Simulation summary

At the MACE-MPA-0 (machine-learned potential) level, Mn$_{4}$Pd$_{3}$Ni [I4/mmm] (remark: doubtful: it relaxed to a cell whose proportions differ from the given one's by over 8%) shows a ΔH$_{f}$ of -0.17 eV atom⁻¹.

At the r2SCAN+rVV10 level, Cu$_{5}$WSi$_{4}$ [P4/mmm] shows a ΔH$_{f}$ of 0.34 eV atom⁻¹.

According to r2SCAN+D3(BJ), NbOBr$_{2}$ [C2] has a ΔH$_{f}$ of -1.93 eV atom⁻¹.

At the MS1 level, In$_{2}$BiSbO$_{8}$ [Immm] shows a ΔH$_{f}$ of -1.38 eV atom⁻¹.

According to DFT (LDA), CdSbO$_{2}$Cl [C2/m] (remark: doubtful: it includes the strain energy of another functional's geometry) has a ΔH$_{f}$ of -1.36 eV atom⁻¹.

At the r2SCAN+rVV10 level, AgCu$_{7}$ [P-6m2] (remark: doubtful: it includes the strain energy of another functional's geometry) shows a ΔH$_{f}$ of 0.31 eV atom⁻¹.

According to hybrid DFT (HSE06), Sc2FeGa4Ge2 [I4/mmm] has a ΔH$_{f}$ of -0.35 eV atom⁻¹.

According to r2SCAN+D3(BJ), C$_{10}$H$_{4}$O$_{2}$S$_{4}$ [P-1] has a ΔH$_{f}$ of -0.13 eV atom⁻¹.

According to AM05, Ca$_{3}$FeNb$_{2}$O$_{9}$ [P-3m1] (remark: doubtful: it includes the strain energy of another functional's geometry) has a ΔH$_{f}$ of -2.64 eV atom⁻¹.

According to AM05, CaMgZn$_{2}$Al$_{2}$ [P-3m1] (remark: doubtful: it includes the strain energy of another functional's geometry) has a ΔH$_{f}$ of -0.16 eV atom⁻¹.

According to LAK, BeHg$_{5}$Te$_{6}$ [P3m1] (remark: doubtful: it includes the strain energy of another functional's geometry) has a ΔH$_{f}$ of 0.00 eV atom⁻¹.

According to RPA@r2SCAN, Sc$_{2}$C [P-3m1] has a ΔH$_{f}$ of -0.52 eV atom⁻¹.

According to SevenNet-l3i5 (machine-learned potential), Pb$_{2}$Ti$_{2}$O$_{5}$ [P4/mmm] has a ΔH$_{f}$ of -2.06 eV atom⁻¹.

At the DFT (PBEsol) level, Y$_{3}$Sc$_{3}$Ga$_{2}$N$_{8}$ [R3m] shows a ΔH$_{f}$ of -1.43 eV atom⁻¹.

According to SevenNet-l3i5 (machine-learned potential), ScPd$_{2}$Cd [Fm-3m] has a ΔH$_{f}$ of -0.73 eV atom⁻¹.

At the DFT (LDA) level, Pd$_{2}$AuTl [P4$_{2}$/mmc] (remark: doubtful: it includes the strain energy of another functional's geometry) shows a ΔH$_{f}$ of -0.13 eV atom⁻¹.